Simulation summary

clean Ge(100)-p(2×2) (buckled dimers) + 6.3 HCl/nm², recoil ejection of GeHCl2 from the surface, kick along the outward normal to the group GeHCl2 as a whole, which has 1 Ge-Ge bond to the surface and whose Ge lies 1.80 Å below the highest atom, 1.28 nm² cell at 0 K by r2SCAN meta-GGA => length of its Ge-Ge bond to the surface (before the kick) 2.47 Å, mean Ge-Cl bond length within the group (before the kick) 2.15 Å, Ge-H bond length within the group (before the kick) 1.53 Å, total Bader charge of the group (before the kick) -0.04 e